With optB88-vdW, we obtain for Cd4IrSr in Pmma, No. 51 a DOS near EF (about ±0.4 eV) of 0.439 states/eV per atom. Calculations on Sb3B5As8 in Pm, No. 6 with DFT-PBE (remark: doubtful: the average over energy may be far from the value at the Fermi level itself, and can even change the other way) yield a DOS near EF (about ±0.4 eV) of 0.180 states/eV per atom. With optB88-vdW, we obtain for SnNbSSe3 in P3m1, No. 156 a DOS near EF (about ±0.4 eV) of 0.577 states/eV per atom. With DFT-PBEsol, we obtain for Ba2FeNbO6 in P4/mmm (P4/mmm order with 33% unlike pairs) a DOS near EF (about ±0.4 eV) of 0.208 states/eV per atom, a spin polarization near the Fermi level of -40.20 % and a maximum spin magnetic moment on a single atom of 3.227 μB. With DFT-PBE, we obtain for Sn4Ru6LaLu in P6/mmm, No. 191 (3 GPa) (remark: doubtful) a DOS near EF (about ±0.4 eV) of 1.052 states/eV per atom. Calculations on Al3Ga3N5P in P3m1, No. 156 with DFT-PBE yield a DOS near EF (about ±0.4 eV) of 0.054 states/eV per atom. Calculations on Fe2Ti2Ba2As4O in I4/mmm, No. 139 (shear strain of +6.75% between the [001] and [110] directions) with DFT-PBE yield a DOS near EF (about ±0.4 eV) of 0.650 states/eV per atom. Calculations on Cu8Ag2TaY in R3m, No. 160 (-2% (0001) biaxial strain) with DFT-r2SCAN yield a DOS near EF (about ±0.4 eV) of 0.398 states/eV per atom, an elastic strain energy of 10.29 meV/atom and an average in-plane normal stress (+ tensile, − compressive) of -5.776 GPa. Calculations on Ge11C in P3m1 with DFT-PBEsol yield a DOS near EF (about ±0.4 eV) of 0.094 states/eV per atom. Calculations on LaAl3C3 in P63/mmc (at 3 GPa) with rev-vdW-DF2 yield a DOS near EF (about ±0.4 eV) of 0.178 states/eV per atom. Calculations on HfTaTi2O8 in Pmmm with DFT-r2SCAN (remark: doubtful: the cells may be in different spin or electronic states, so their differences needn't come from the stated change) yield a DOS near EF (about ±0.4 eV) of 0.357 states/eV per atom. Calculations on PdFe3Li3O8 in R-3m, No. 166 (-0.8% (0001) biaxial strain) with DFT-PBEsol (remark: doubtful: two programs disagree under PBEsol) yield a DOS near EF (about ±0.4 eV) of 0.419 states/eV per atom. With DFT-PBE, we obtain for Mo5W3N8 in Cm, No. 8 a DOS near EF (about ±0.4 eV) of 0.391 states/eV per atom. Calculations on manganese tetraboride in Immm, No. 71 (AFM, alternating (001) planes) with DFT-PBE (remark: doubtful) yield a DOS near EF (about ±0.4 eV) of 0.155 states/eV per atom. With DFT-r2SCAN, we obtain for klockmannite CuSe in P63/mmc a DOS near EF (about ±0.4 eV) of 0.301 states/eV per atom. Calculations on Ag9InAuBi in P3m1 with PW91 (remark: doubtful) yield a DOS near EF (about ±0.4 eV) of 0.269 states/eV per atom. With GFN1-xTB (tight binding), we obtain for Ti8Li3O16 in P-4m2, No. 115 (+3% axial strain along [001] at fixed cross-section) a DOS near EF (about ±0.4 eV) of 0.453 states/eV per atom, an elastic strain energy of 3.815 meV/atom and a uniaxial stress (tension positive) of 4.574 GPa. With DFT-PBE, we obtain for Sb2Pb2O7 in Fd-3m (+2% uniaxial strain along [110]) (remark: doubtful: the cells may differ in a second way, such as a distortion that only some of them made, so their differences needn't come from the stated change) a DOS near EF (about ±0.4 eV) of 0.214 states/eV per atom. With DFT-r2SCAN, we obtain for Ti8N5 in P-4m2 (-0.75% biaxial strain in the (100) plane) a DOS near EF (about ±0.4 eV) of 0.545 states/eV per atom, an elastic strain energy of 1.438 meV/atom and an average in-plane normal stress (+ tensile, − compressive) of -2.467 GPa. Calculations on Al2Pt3Co3 in Fmmm, No. 69 (FM state) with DFT-PBE yield a DOS near EF (about ±0.4 eV) of 1.045 states/eV per atom, a spin polarization near the Fermi level of -66.45 % and a maximum spin magnetic moment on a single atom of 1.542 μB. With vdW-DF, we obtain for Ag5In3Sb4 in Pmm2 a DOS near EF (about ±0.4 eV) of 0.370 states/eV per atom. With DFT-r2SCAN, we obtain for TiVO4 in P21/c (remark: doubtful) a DOS near EF (about ±0.4 eV) of 0.339 states/eV per atom and a spin polarization near the Fermi level of 98.15 %. Calculations on In2CuNi in C2/m, No. 12 with DFT-r2SCAN yield a DOS near EF (about ±0.4 eV) of 0.357 states/eV per atom. Calculations on MoTi2CN2 in P-3m1, No. 164 (+1.6% uniaxial strain parallel to [1-100]) with WC yield a DOS near EF (about ±0.4 eV) of 0.411 states/eV per atom.